reaction HF + SiF2(OH)(CH2SiH3) → SiH3(CH3) + SiF3(OH) in aqueous solution, 1 mol dm⁻³ in pure water, undissociated forms, no explicit solvent / LC-ωPBE-D3(BJ)/SMD//B3LYP-D4 (remark: checked against only a few measurements; the continuum hydrates HF too weakly) / reaction Gibbs energy Δ_rG at 25 °C -100.4 kJ/mol
the aqueous reaction HF + Si(OH)2(OSiH3)(CH2CH2CF3) → SiH3(OH) + SiF(OH)2(CH2CH2CF3), undissociated molecules at 1 mol/L in pure water, no explicit solvent / DLPNO-CCSD(T)/CBS//B3LYP-D4 plus ωB97M-V/SMD solvation (remark: checked against only a few measurements; the continuum hydrates HF too weakly) / reaction Gibbs energy Δ_rG at 25 °C -28.4 kJ/mol
reaction of Sn(OH)3(OIn(OH)2(H2O)) with H2O2 in water to yield Sn(OH)3(OOH) and In(OH)3(H2O), 1 mol dm⁻³ in pure water, undissociated forms, no explicit solvent / DLPNO-CCSD(T)/CBS//B3LYP-D4 plus ωB97M-V/SMD solvation (remark: checked against only a few measurements) / reaction Gibbs energy Δ_rG at 25 °C 22.5 kJ/mol
reaction CH3C(O)OOH + GeH(SiH3)3 → CH3COOH + GeH(SiH3)2(OSiH3) in aqueous solution, 1 mol dm⁻³ in pure water, undissociated forms, no explicit solvent / DLPNO-CCSD(T)/CBS//B3LYP-D4 plus ωB97M-V/SMD solvation (remark: checked against only a few measurements) / reaction Gibbs energy Δ_rG at 25 °C -416.3 kJ/mol